Simulation summary

| compound | space group | case | method | heat of solution of Nb [eV] | heat of solution of Nb at saturation [eV] | change of volume by one atom of Nb [Å³] |
|---|---|---|---|---|---|---|
| Ga1 N2 Ti4 | Cmcm | isolated Nb impurity | r2SCAN | 0.05 | 0.29 | 1.9 |